strontium titanium tin oxide (SrTi₂SnO₆) (P4/mmm, No. 123) by r2SCAN => E_form -2.94 eV per atom